First-principles data

Calculations on BaSrCuAsO in P-1 with r²SCAN+D4 yield a mh* (harmonic average over directions) of 0.368 m₀.